{"compound": "Co(0001) (clean surface)", "system": "surface Co atom (bonded to H and 9 Co; level with the adsorbate-free surface's top heavy atom; one of 2 alike) beside the adsorbed product of the step GeH4 → GeH3* + H*, adsorbed at an areal density of 1.19/nm²", "method": "r²SCAN+rVV10", "remark": "the product may have lower forms", "Co–H bond length [Å]": 1.74, "shortest Co–Co bond [Å]": 2.41, "Co-Co bond length (max) [Å]": 2.47}